monoclinic hafnium oxide (P2₁/c), Li on the Hf site, in its lowest form at each charge
functional: HSE06
remark: not checked against measurements
Ω_rel for q = -3 with E_F at the valence-band maximum: 5.6 Å³
relaxation volume of the defect with charge -3, electron chemical potential at the CBM: 5.4 Å³
gradient of formation energy against tensile biaxial strain, (001) plane, charge -3, p-type limit (E_F at VBM): -169 meV/%
strain derivative of the defect formation energy under uniaxial tension along [100], charge state -3, Fermi level at the VBM: -144 meV/%